Calculated properties

Crystal, Symmetry, System, Functional, Remark, Result
"(0001)-oriented wurtzite-phase ZnO, surface-hydroxylated to 5.6 bridging OH groups/nm²", -, "N atom (in C8H24N4Ta; bonded to 2 C and Ta; N-C 1.45 Å, N-Ta 2.03 Å) of the adsorbed product of the step O-H* + Ta(NMe2)5 → O-Ta(NMe2)4* + HNMe2, surface coverage 0.92 nm⁻²", PBEsol ΔSCF on r2SCAN+rVV10 geometries, not checked against measurements; the slab has an unscreened polarization field; the product may have lower forms, "core-level N 1s binding-energy shift relative to N bonded to 2 C and Ta in gaseous Ta(NMe2)5, a mean over 5 such atoms -2.09 eV"
amorphous In-Ga-Zn-O (In:Ga:Zn = 1:4:1), -, "O atom (bonded to 2 In and 2 Ga; 2.86 Å from the defect) at an O vacancy (charge +2; the missing O was bonded to 1 In, 1 Ga and 1 Zn; nearest metals Ga at 2.4 Å, Zn at 2.6 Å, In at 2.6 Å, Ga at 2.8 Å and Ga at 2.9 Å)", LAK on r2SCAN geometries, "such values missed their lab check; a learned potential made the glass; the sign means little, as η is near 1", ¹⁷O NMR quadrupolar coupling parameter C_Q 1.95 MHz
Q³ α-cristobalite SiO2(101) surface (4.9 SiOH nm⁻²), -, "band of the O-H stretch of weakly hydrogen-bonded OH bonded to Si (the lower in wavenumber of 2 such; one mode per cell) at the reacting site before the step O-SiMe3* + ZrCl4 → O-ZrCl3* + SiMe3Cl (earlier: SiMe3(NMe2) binds at O-H and loses NMe2 as HNMe2), 1.6 nm² surface cell", rev-vdW-DF2, not checked against measurements, "integrated IR absorption intensity per cell, polarised along the surface normal 13 km/mol"
formation of the neutral complex [Cu(C4H5NO4)(H2O)2] from [Cu(H2O)6]²⁺ and C4H5NO4²⁻ with release of 4 H2O in aqueous solution, -, "ligand, in any protonation state: L-aspartate", r2SCAN-D4/SMD//B3LYP-D4 with 12 explicit outer waters, the same calculation in ωB97M-V/SMD missed its lab check; the method's mean absolute error on like measurements is 2.9 log units, lg K for complex formation at 25 °C 16.9
amorphous indium zinc oxide with an atomic In:Zn ratio of 2:1, -, "24 Zn atoms, pristine, quenched model 6", r²SCAN, such values missed their lab check; a learned potential made the glass, mean absolute ⁶⁷Zn quadrupolar coupling constant C_Q over all sites 21.9 MHz; magnitude of the ⁶⁷Zn quadrupole coupling constant C_Q averaged over the 19 atoms with 4 O nearest neighbors 21.2 MHz; magnitude of the ⁶⁷Zn quadrupole coupling constant C_Q averaged over the 4 atoms with 5 O nearest neighbors 18.3 MHz
β-Si3N4(0001) with 6.0 NH2 and 6.0 NH per nm², -, "band of the Si-N stretch of NH2 bonded to Si (mixed with the motion of the slab's own bonds; 2 modes per cell) at the reacting site after the step N-H* + Ru(EtCp)(dmpd) → N-Ru(EtCp)* + Hdmpd (dmpd = 2,4-dimethylpentadienyl), 1.5 nm² cell", r2SCAN+rVV10, not checked against measurements; the product may have lower forms, "integrated IR absorption intensity per cell, polarised along the surface normal 15 km/mol"
4H-silicon carbide, "P6_3mc, no. 186", "Cl-As pair (ClC–AsSi), at the hexagonal Si site and the quasi-cubic C site, total magnetic moment 0 μB (charge +2) and 1 μB (charge +1), metastable state of charge +1", HSE, such values missed their lab check, full width at half maximum of the emission band at 0 K for electron capture at charge +2 0.26 eV; FWHM at 0 K of the luminescence from hole capture by a centre of charge +1 0.46 eV
reaction Ni(acac)* + H* → Ni* + Hacac* on Al-terminated NiAl(100), -, "Hacac: acetylacetone (enol), acac: acetylacetonate", harmonic transition-state theory on r2SCAN+rVV10//rev-vdW-DF2, "the same calculation in rev-vdW-DF2 missed its lab check on barriers; the saddle is only one stage's, and another may be higher; DFT didn't follow the whole path; an earlier saddle may be higher", "lg(kf/s⁻¹) at 200 °C, site-normalised, unit coverages -8.7; lg(kf/s⁻¹) at 300 °C, site-normalised, unit coverages -5.0; lg(kf/s⁻¹) at 400 °C, site-normalised, unit coverages -2.4; 300 °C reverse rate constant per site at unit coverages, log10(k/s⁻¹) 0.8"
gas-phase reaction RhF6 + PH3 → Rh(PH2)F5 + HF, -, -, CCSD(T)//ωB97X-D3(BJ), "the same calculation in ωB97M-V missed its lab check on transition metals' reaction enthalpies; a species has a lower, rearranged form; a species is a high-lying quartet, not what would really form", ΔHr(T = 298 K) -196.7 kJ/mol
aqueous scission of the silicon–oxygen bond in Si(OH)3-OSi(OH)3 (a molecular model for SiO2) by H3PO4 in the presence of H3O⁺, -, "3 additional explicit water molecules, 1 M preassociated etchant, associative pathway", ωB97M-V/C-PCM//B3LYP-D4, this method missed its lab check, "largest free energy barrier at 25 °C measured from the reactants or any preceding minimum 77.6 kJ/mol; log₁₀(k_TST/s⁻¹) per bond (25 °C, [preassociated etchant] = 1 M) -0.8"
the aqueous oxidation of the Si-Si bond of Si(SiH3)(OH)2-SiH3 (a cluster model of silicon) by H2O2, -, "6 further explicit waters, etchant at 1 mol/L, multistep oxidation", LC-ωPBE-D3(BJ)/SMD//B3LYP-D4, this method missed its lab check; the change with temperature is unreliable, log10(k_Eyring/s⁻¹) per bond at 80 °C with 1 mol/L etchant -5.1
gas-phase dissociative electron attachment e⁻ + LaEt2(OH) → LaEt(OH)⁻ + C2H5, -, -, r2SCAN-D4//ωB97X-D3(BJ), not checked against measurements, thermochemical threshold at 0 K 1.92 eV